First-principles data

K2MnP2O7 in P21/c
functional: r2SCAN+U
electrons per atom (filled shells, K 3p): 6.0
band centre from the valence band top (filled shells, K 3p): -12.14 eV
electrons per atom (filled shells, Mn 3d): 5.1
band centre from the valence band top (filled shells, Mn 3d): -1.61 eV
electrons per atom (filled shells, P 3p): 1.1
band centre from the valence band top (filled shells, P 3p): -5.78 eV

orthorhombic CoPO₄ in Pna2₁, No. 33
functional: r2SCAN+U shifted to the HSE06 gap
refractive index at long wavelengths: 1.78
electronic permittivity: 3.16
refractive index at 589 nm: 1.88
birefringence at long wavelengths: 0.030
birefringence at 589 nm: 0.042
Abbe number: 7.4

tetragonal Ca₃ScGa₄ in P4/mmm, No. 123
functional: r2SCAN
reflectance (450 nm): 55 %
reflectance (550 nm): 59 %
reflectance (633 nm): 57 %
reflectance (650 nm): 57 %

rhombohedral BaPdZn₂ in R3̄m, No. 166
functional: r2SCAN
interband ε2 (3 eV): 6.8
interband ε2 (5 eV): 4.1

trigonal KTlCdBr₆ in P312, No. 149
functional: r2SCAN+rVV10
nearest neighbours (Tl–Br): 2.76 Å
nearest neighbours (Cd–Br): 2.77 Å
nearest neighbours (K–Br): 3.22 Å

NaPuSn2Cl8 in P-1
functional: r2SCAN+rVV10
net magnetic moment: 0.42 μB per atom

monoclinic C₇H₁₆NPSi in P2₁/m, No. 11
functional: r2SCAN+rVV10
field gradient Vzz (N): -6.97 ×10²¹ V/m²
field gradient's asymmetry (N): 0.65
quadrupole coupling size (N): 3.45 MHz
highest NQR line (N): 3.14 MHz
field gradient Vzz (Si): 5.79 ×10²¹ V/m²
field gradient's asymmetry (Si): 0.03

tetragonal Ba₂AgZn₃Al₄ in P4̄m2, No. 115
functional: r2SCAN
electrons per atom (filled shells, Ba 5p): 6.0
band centre from the Fermi level (filled shells, Ba 5p): -13.27 eV
electrons per atom (filled shells, Ag 4d): 9.8
band centre from the Fermi level (filled shells, Ag 4d): -5.33 eV
electrons per atom (filled shells, Zn 3d): 10
band centre from the Fermi level (filled shells, Zn 3d): -7.30 eV